La2Cu2O5 (space group Pbam) was studied in r²SCAN+U, where its modulus of elasticity in shear equals 51 GPa and its modulus of elasticity in tension equals 138 GPa.
NaSrBi (space group P-62m) was studied in r2SCAN, where its modulus of elasticity in shear equals 22 GPa and its modulus of elasticity in tension equals 52 GPa.